DFT results

initially bare Si0.5Ge0.5(100), with buckled dimers (p(2×2)), after adsorbing 19.6 O per nm², 1.23 nm² cell by r²SCAN+rVV10 (remark: a rebuilt layer, which a real surface needn't reach; from a provisional projection; one random arrangement of the alloy) => ICOHP_avg,before of retained Ge–Ge back bonds for surface Ge that ends up bonded to 1 added O -4.64 eV, back-bond strength as mean ICOHP after modification, intact Ge–Ge bonds of surface Ge bonded to 1 added O -5.07 eV
Cl/Ge(100), coverage 7.8 Cl nm⁻², adsorbed on the clean p(2×2) buckled-dimer reconstruction, 1.28 nm² surface cell by r²SCAN+rVV10 (remark: a rebuilt layer, which a real surface needn't reach; from a provisional projection) => ICOHP_avg,before of retained Ge–Ge back bonds for surface Ge that ends up bonded to 1 added Cl -4.90 eV, back-bond strength as mean ICOHP after modification, intact Ge–Ge bonds of surface Ge bonded to 1 added Cl -4.95 eV